Calculated properties

With DFT (r2SCAN), we obtain for BaAg2GeSeTe3 (space group P1) a unit-cell parameter a of 6.804 Å, a unit cell dimension b of 6.936 Å and a unit-cell edge length c of 7.001 Å.

With DFT (r2SCAN), we obtain for the Co_{Ge} defect in alpha-GeTe (space group R3m) (1 in 16) a unit-cell parameter a of 4.155 Å, a unit-cell edge length c of 11.00 Å, a ⟨d⟩ from the doped site to its 6 NNs of 2.954 Å and a change in average atomic volume of -2.399 %.

With DFT (r2SCAN), we obtain for Ga3AlP3As (space group Pm) a unit-cell parameter a of 6.402 Å, a unit cell dimension b of 3.884 Å and a unit-cell edge length c of 6.730 Å.

With DFT (r2SCAN), we obtain for ZrNbSb (space group Fmmm) a unit-cell parameter a of 5.820 Å, a unit cell dimension b of 5.831 Å, a unit-cell edge length c of 14.99 Å, a density of 7.986 g cm⁻³, an avg. NN distance r_NN of 2.923 Å and an average distance from Sb to its 9 nearest neighbors of 2.933 Å.

With DFT (r2SCAN), we obtain for Bi substituting for Ge (4-fold site) in Sr2MgRh4Ge3 (space group C222) (1 in 9) a unit-cell parameter a of 6.056 Å, a unit cell dimension b of 6.048 Å, a unit-cell edge length c of 10.56 Å, a ⟨d⟩ from the doped site to its 4 NNs of 2.781 Å and a change in average atomic volume of 2.145 %.

With DFT (r2SCAN), we obtain for In2AlP3 (space group C2) a unit-cell parameter a of 5.754 Å, a unit cell dimension b of 17.26 Å and a unit-cell edge length c of 5.761 Å.

With DFT (r2SCAN), we obtain for La3GeS2 (space group P-3m1) a unit-cell parameter a of 4.301 Å and a unit-cell edge length c of 10.35 Å.

Calculations on Cu substituting for Al in NiAs-type AlAs (space group P63/mmc) (5.56% Cu) with DFT (r2SCAN) yield a unit-cell parameter a of 3.757 Å, a unit-cell edge length c of 5.888 Å, a ⟨d⟩ from the doped site to its 6 NNs of 2.617 Å and a change in average atomic volume of -0.448 %.